Computed values

LaSc2Ga3 (#123), -1.6% (001) biaxial strain by rev-vdW-DF2 => theoretical energy band gap 0.00 eV
HgZnSe2 (#8) by GW (G0W0 from HSE06) => theoretical energy band gap 1.06 eV
In2Al2PAs3 (#115), in the In2Al2PSb3 lattice by HSE06 => theoretical energy band gap 0.51 eV
Pt2Mo-type MoNi2 (Immm), -3% biaxial strain in the (001) plane by r2SCAN+rVV10 => theoretical energy band gap 0.00 eV
Sr4PbTe3Se2 (Cm) by HSE06 => theoretical energy band gap 2.38 eV
ditungsten nitride (#58) by HSE06 => theoretical energy band gap 0.00 eV
KNaPb2Br6 (R3), +2.4% uniaxial strain along [1-100] by LC-ωPBE => theoretical energy band gap 7.94 eV
MgCd3S3Se (#156) by optB88-vdW => theoretical energy band gap 1.03 eV